With r²SCAN on HSE06 geometries, we obtain for Zr replacing Al neighboring B replacing Al in 2H-AlN (charge -1, spin 1, about Cs symmetry, nucleus: N with 1 B at 1.45 Å, 2 Al at 1.91 Å and 1 Zr at 2.13 Å, 2.13 Å from the atom with the most spin) (remark: sensitive to the k-mesh; in a test radical the isotropic part was over 25% off the all-electron value) an isotropic ¹⁴N hyperfine coupling a of 12.4 MHz and an axial ¹⁴N hyperfine coupling b (A∥ = a + 2b) of 1.20 MHz.
Calculations on interstitial Au in wurtzite GaN [P63mc] (charge 0, spin 1/2, about C1 symmetry, nucleus: N with 3 Ga at 1.92 to 1.95 Å and 1 Au at 2.04 Å, 2.7 Å from the atom with the most spin) with r²SCAN on HSE06 geometries (remark: in a test radical the isotropic part was over 25% off the all-electron value) yield an isotropic ¹⁴N hyperfine coupling a of 34.2 MHz and an axial ¹⁴N hyperfine coupling b (A∥ = a + 2b) of 5.91 MHz.
With r²SCAN on HSE06 geometries, we obtain for vanadium replacing B in zinc-blende BN (charge 0, spin 1, about Td symmetry, nucleus: N with 3 B at 1.52 Å and 1 V at 1.83 Å, 1.83 Å from the atom with the most spin, mean of 4 alike) (remark: in a test radical the isotropic part was over 25% off the all-electron value) an isotropic ¹⁴N hyperfine coupling a of -2.83 MHz and an axial ¹⁴N hyperfine coupling b (A∥ = a + 2b) of -0.28 MHz.